LDA gives Sn in Si(001) exposed to I at Δμ_I = −0.12 eV a surface energy γ of 0.267 J m⁻², a mean surface stress τ of -0.0825 N/m, a distance in chemical potential to a phase boundary of 1 eV and a segregation energy E_seg of -0.461 eV.